First-principles data

We ran PBE0-D4//rev-vdW-DF2 on gaseous YbC10H12N in the saturated vapor over solid Yb2(C5H5)4(NH2)2 (molecular crystal, space group I222) (remark: the same calculation in rev-vdW-DF2 missed its lab check on differences between like compounds; melting and decomposition are ignored; this method overstates metal-organics' vapor pressures, on average over tenfold) and found that its gas-phase mole fraction at the 1 Torr saturation temperature is 9.4e-08. We ran r2SCAN+rVV10//rev-vdW-DF2 on gaseous Y2(OtBu)2(C5H5)4 in the saturated vapor over solid Y2(OtBu)2(C5H5)4 (hypothetical molecular crystal, P21/c, primitive cell containing 2 f.u., structure prototype: the Er analog) (remark: the same calculation in rev-vdW-DF2 missed its lab check on differences between like compounds; melting and decomposition are ignored; a very soft mode may overstate the entropy and pressure) and found that its gas-phase mole fraction at the 1 Torr saturation temperature is 0.048.